Simulation summary

crystal  space group  theory  result
triclinic AlB5N5As  P1, No. 1  r2SCAN+D3(BJ)  mean atomic volume 12.4 Å³/atom
tetragonal V-Co-Pd-Ni compound VCoPd3Ni3  P-4m2, No. 115  DFT-PBEsol  a-axis length 3.679 Å; unit-cell edge length c 7.313 Å; mass per unit volume 10.16 g/cm^3; nearest-neighbor distance averaged over all atoms 2.559 Å; mean bond length at the Co site for 12-fold coordination 2.565 Å